Computed values

HSE06 hybrid DFT gives RuSn2 [No. 140] a density of states within about 0.2 eV of the Fermi energy of 0.468 states/eV per atom.